| Formula | Space group | System | Functional | Electron work function [eV] | experimental value |
|---|---|---|---|---|---|
| (110) LiCoO2 surface | P4/mmm | 4.2 Å film | DFT-PBE | 4.8 | LiCoO2 (R-3m): work function 4.36 eV (p-type) |
| galena (PbS) | Fm-3m | (110) surface, 10.6 Å film | DFT-PBE | 4.3 | PbS (Fm-3m): work function 4.8 eV |
| AuGa | - | (001) film, about 10 Å thick, with Zn for the outermost Ga | revPBE | 4.1 | - |
| TiH2 | - | (111) film, about 10 Å thick | MS2 | 4.0 | - |
| AuCu<sub>3</sub>Sn<sub>4</sub> | C2/m, No. 12 | (010) slab, film thickness 8.5 Å | DFT-PBE | 4.4 | - |
| ZrMoN<sub>2</sub> | P-6m2, No. 187 | (11-20) slab, film thickness 4.4 Å | DFT (LDA) | 3.5 | - |
| Pt2Si | I4/mmm | (100) surface, 4.0 Å film | DFT-PBE | 5.4 | Pt2Si (I4/mmm): work function 5.6 eV (approximate mid-value of reported values) |
| WCoAl | P3<sub>1</sub>12, No. 151 | (0001) slab, film thickness 6.4 Å | DFT (LDA) | 4.8 | - |